{"compound": "LaSc2Ir2", "space_group": "I4/mmm", "method": "r2SCAN", "field gradient Vzz (Ir) [×10²¹ V/m²]": -26.6, "field gradient's asymmetry (Ir)": 0.00, "quadrupole coupling size (Ir) [MHz]": 526, "highest NQR line (Ir) [MHz]": 263}
{"compound": "Na2BaMn(PO4)2", "space_group": "P-3m1", "method": "r2SCAN + spin-orbit coupling", "magnetic anisotropy constant [MJ/m³]": 0.0015, "magnetic anisotropy energy [meV per magnetic atom]": 0.0016}